Relaxed structures from a DFT study of one impact of a neutral 50 eV Ar atom on a rearranged form of amorphous Al2O3 with F; incident along the normal, aimed at a point 0.1 Å from the highest atom, on a line that passes 0.07 Å from F 1.3 Å above the top and 0.98 Å from Al at the top

They can include metastable forms, forms that only their symmetry keeps from distorting, and reference structures, such as a clean host or a free molecule. Many lattices were held, and may come from another functional. Learned potentials proposed many of the starting structures, and made any amorphous part.

A slab after an impact (72 Al, 16 F, 12 H and 106 O atoms), relaxed in r2SCAN with the first 60 atoms held:
206
Lattice="10.2898 10.699 0 -10.437 10.699 0 0 0 25.4" pbc="T T F"
H 0.559 4.656 2
H 0.485 15.355 2
H -0.83 11.412 2.198
H 9.533 11.412 2.198
H -4.731 10.403 2.731
H 5.632 10.403 2.731
O 0.467 5.129 2.829
O -0.616 10.666 2.761
O 9.748 10.666 2.761
O 0.393 15.828 2.829
H -1.147 6.821 3.071
H -1.221 17.52 3.071
O -5.282 10.394 3.52
O 5.081 10.394 3.52
H -4.587 14.024 3.611
H 5.776 14.024 3.611
O -1.696 6.339 3.703
H -9.363 10.731 3.696
H 1 10.731 3.696
O -1.77 17.038 3.703
O -0.469 2.857 3.856
O -3.055 9.059 3.923
O 7.309 9.059 3.923
O -0.542 13.556 3.856
O -3.043 11.811 4.008
O 7.321 11.811 4.008
O -5.227 13.43 4.013
O 5.137 13.43 4.013
O 2.407 3.369 4.13
Al -0.915 4.684 4.081
Al 1.776 5.05 4.104
O 2.843 6.349 4.106
Al -1.723 10.293 4.097
Al 8.641 10.293 4.097
O 2.334 14.068 4.13
Al -0.988 15.383 4.081
Al 1.702 15.749 4.104
O 2.77 17.048 4.106
O -8.729 11.228 4.281
O 1.634 11.228 4.281
Al 1.059 2.227 4.485
Al 0.985 12.926 4.485
O -2.481 4.029 4.639
Al -4.743 11.76 4.626
Al 5.621 11.76 4.626
O -2.555 14.728 4.639
O -0.754 8.793 4.656
O -0.828 19.492 4.656
Al -1.891 2.212 4.85
Al -4.665 9.097 4.78
Al 5.698 9.097 4.78
Al -1.964 12.911 4.85
Al -2.292 7.673 4.858
Al -2.366 18.371 4.858
O -6.587 9.044 5.201
O 3.776 9.044 5.201
O 0.419 4.942 5.326
Al -6.573 13.875 5.336
Al 3.79 13.875 5.336
O 0.345 15.641 5.326
Al 3.154 7.394 5.418
O -1.031 11.429 5.436
O 9.351 11.418 5.42
Al 3.076 18.088 5.438
Al -7.425 10.639 5.494
Al 2.949 10.634 5.476
O -6.413 12.067 5.483
O 3.948 12.068 5.48
O -3.992 7.608 5.637
O 6.387 7.595 5.64
O -4.451 10.422 6.002
O 5.927 10.428 5.986
Al -3.48 4.1 6.14
Al -0.038 8.276 6.137
Al -3.55 14.813 6.143
Al -0.099 18.994 6.139
O 0.88 2.313 6.235
O 0.801 13.021 6.233
O -5.29 14.835 6.217
O 5.061 14.816 6.235
O 1.618 7.658 6.322
O -1.302 7.1 6.407
O -1.347 17.796 6.427
O 1.547 18.356 6.394
O 2.736 4.135 6.504
O 7.624 13.248 6.543
O 2.655 14.86 6.516
O -2.729 13.267 6.567
Al 0.978 4.01 6.745
O -6.236 6.674 6.707
O 4.137 6.682 6.69
Al 0.22 11.321 6.748
Al 0.916 14.711 6.741
Al 0.265 0.643 6.77
O -8.373 10.674 7
O 1.993 10.673 6.966
O -3.118 5.52 7.086
O -3.171 16.205 7.139
O -0.385 9.633 7.191
O -0.458 20.323 7.215
Al -4.471 6.862 7.293
Al 5.875 6.891 7.304
Al 3.973 4.979 7.524
Al 3.901 15.681 7.562
Al -1.479 5.887 7.672
Al 5.966 10.212 7.737
Al -1.549 16.608 7.689
Al -4.443 10.12 7.752
O -0.242 4.567 7.895
Al 1.984 7.27 8.03
Al -2.237 12.322 7.951
O -0.289 15.291 7.964
Al 8.144 12.512 8.061
Al 1.928 17.996 8.105
O -0.515 12.073 8.217
O -0.447 1.348 8.254
O -4.068 8.388 8.327
O 6.33 8.445 8.291
O -3.142 10.998 8.435
F -6.214 13.916 8.417
O 2.49 5.66 8.525
O 7.189 11.173 8.465
F 4.083 14.007 8.479
O 2.412 16.373 8.602
O 5.199 5.736 8.67
O -5.157 5.772 8.685
O 0.336 7.511 8.68
Al 2.604 10.41 8.688
Al -7.792 10.451 8.736
O -5.893 10.627 8.733
O 4.468 10.626 8.664
O 0.281 18.248 8.804
O 2.809 8.558 8.878
Al -0.321 9.161 8.851
Al -0.402 19.916 8.887
O -7.56 8.591 8.971
F -2.104 3.21 9.099
F -2.501 13.497 9.292
O -1.64 5.97 9.438
O 0.893 10.192 9.512
O 2.255 12.118 9.457
O -8.106 12.156 9.492
O -1.694 16.665 9.496
O -9.492 10.237 9.595
Al 0.447 11.882 9.739
Al 0.461 1.252 9.822
Al -0.684 4.419 9.784
Al -0.423 15.307 9.813
Al -6.853 13.295 9.895
Al 3.47 13.278 9.933
Al -3.286 8.418 9.997
Al 7.03 8.48 9.98
O -1.52 8.636 10.012
O -1.607 19.331 10.05
F 0.473 3.046 10.077
F 0.328 13.712 10.075
Al 2.35 5.415 10.298
Al 5.067 5.774 10.428
Al -5.093 5.89 10.432
Al -0.39 7.017 10.362
Al 4.904 10.729 10.434
Al 2.375 16.124 10.384
O 0.643 5.522 10.508
Al -5.446 10.702 10.508
Al -0.374 17.896 10.517
O 3.474 4.149 10.678
O 6.498 6.947 10.713
Al -7.415 8.329 10.744
Al 2.884 8.33 10.658
O 4.839 12.483 10.723
O 0.661 16.382 10.669
O -3.822 9.97 10.826
O 6.515 10.013 10.776
O 3.011 14.636 10.834
O 3.537 6.688 10.88
O -3.764 6.975 10.882
O -1.032 11.742 10.871
O -5.6 12.474 10.851
O 3.557 17.374 10.899
O -0.934 1.168 11.008
Al -1.912 13.258 10.979
Al -2.74 16.311 11.032
F 1.197 7.998 11.122
O 3.655 9.767 11.116
O -4.3 4.514 11.236
O -1.565 14.908 11.201
O -6.657 9.749 11.257
O -4.245 15.232 11.253
F 1.156 18.772 11.29
O -1.567 4.181 11.357
Al -2.475 10.847 11.626
Al 7.862 10.961 11.564
Al -2.727 5.566 11.727
F -1.287 6.776 11.866
O -3.19 12.545 11.896
Al -4.672 13.581 11.929
Al 5.728 13.57 11.898
F -1.51 17.412 11.871
Al -1.429 2.605 12.08
O 7.213 12.571 12.088
F 8.364 9.891 12.723
F -1.962 10.001 12.93
F 4.876 13.572 13.312
F -3.024 5.492 13.36
F -0.523 2.512 13.453
F -5.233 13.727 13.469
